First-principles data

1. rhombohedral AlN5Sc4 in #166: DFT (LDA) formation energy -2.15 eV per atom
2. rhombohedral Cu2NiO6W in #146: DFT-PBEsol formation energy -1.17 eV per atom
3. tetragonal AgI6Rb2Sb in #123: WC formation energy -1.10 eV per atom
4. tetragonal HfNbO6Sn2 in #123: MACE-MPA-0 (machine-learned potential) formation energy -2.27 eV per atom
5. rhombohedral AuCuO2 in #166: DFT-r2SCAN formation energy 0.01 eV per atom
6. rhombohedral Ge3Si7 in #160: DFT-r2SCAN formation energy 0.01 eV per atom
7. wurtzite CdSe: DFT (LDA) formation energy -0.54 eV per atom [experimental value: formation enthalpy = -146.2 kJ/mol (α, 298.15 K, vapour pressure)]
8. rhombohedral InN4ScY2 in #160: SCAN (remark: doubtful: it includes the strain energy of another functional's geometry) formation energy -1.52 eV per atom
9. rhombohedral CoGe2NiSi2 in #166: DFT-PBE (remark: doubtful: it includes the strain energy of another functional's geometry) formation energy -0.27 eV per atom
10. trigonal SSeW in #164: revTPSS (remark: doubtful: it includes the strain energy of another functional's geometry) formation energy -0.69 eV per atom
11. trigonal C2Ge2PbSi3 in #156: DFT (LDA) (remark: doubtful: it includes the strain energy of another functional's geometry) formation energy 0.27 eV per atom
12. orthorhombic NbRu3TaTi in #38: DFT (LDA) (remark: doubtful: it includes the strain energy of another functional's geometry) formation energy -0.38 eV per atom
13. orthorhombic Si8TaW2Zr in #21: WC (remark: doubtful: it includes the strain energy of another functional's geometry) formation energy -0.41 eV per atom
14. tetragonal CuGa8Lu2 in #123: r2SCAN+SOC (remark: doubtful: it includes the strain energy of another functional's geometry) formation energy -0.38 eV per atom
15. hexagonal O2Si in #180: DFT-PBE (remark: doubtful: it includes the strain energy of another functional's geometry) formation energy -2.76 eV per atom [experimental value: O2Si (α-quartz, P3121): formation enthalpy = -911 kJ/mol, or -3.15 eV/atom (298 K)]
16. orthorhombic AlN3Sc2 in #44: PW91 (remark: doubtful: it includes the strain energy of another functional's geometry) formation energy -1.51 eV per atom
17. monoclinic NbO4Ta in #8: DFT-PBE (remark: doubtful: it includes the strain energy of another functional's geometry) formation energy -2.29 eV per atom
18. rhombohedral HgMg2Te5Zn2 in #160, 12% unlike-species pairs, R3m ordering: DFT-PBE formation energy -0.54 eV per atom
19. monoclinic CoGeRuSi in #4: PET-OMat-S (machine-learned potential) formation energy -0.38 eV per atom
20. orthorhombic AlAsCuPt in #31: DFT-PBEsol (remark: doubtful: it includes the strain energy of another functional's geometry) formation energy -0.33 eV per atom
21. monoclinic Co3Ge2PtSi2 in #6: PET-OMat-S (machine-learned potential) formation energy -0.40 eV per atom
22. orthorhombic Ag6AlBi in #25: r2SCAN+rVV10 (remark: doubtful: it includes the strain energy of another functional's geometry) formation energy 0.06 eV per atom
23. WCu in P4/nmm: SCAN (remark: doubtful: it includes the strain energy of another functional's geometry) formation energy 0.36 eV per atom
24. monoclinic As2GaIn2P in #8: SevenNet-l3i5 (machine-learned potential) formation energy -0.29 eV per atom
25. rutile HfO2 in P42/mnm: DFT (LDA) (remark: doubtful: it includes the strain energy of another functional's geometry) formation energy -3.95 eV per atom [experimental value: HfO2 (phase not stated): formation enthalpy = -1120 kJ/mol, or -3.87 eV/atom (298 K)]
26. NaLaVO4 in P4/nmm: PBE+U formation energy -2.94 eV per atom
27. orthorhombic BaGe2O7Zr in #74: DFT-PBE (remark: doubtful: it includes the strain energy of another functional's geometry) formation energy -2.20 eV per atom
28. B5P3Sb2 in R3m: DFT-r2SCAN formation energy 0.00 eV per atom
29. Al2InN3 in Immm: DFT-PBEsol (remark: doubtful: it includes the strain energy of another functional's geometry) formation energy -0.67 eV per atom
30. hexagonal B3Co7Er2 in #191: DFT-PBE formation energy -0.42 eV per atom
31. TiZr2S4Se2 in P-3m1: PBE+D3(BJ) formation energy -1.46 eV per atom
32. hexagonal Cr4Dy9P in #194: DFT-PBE formation energy 0.01 eV per atom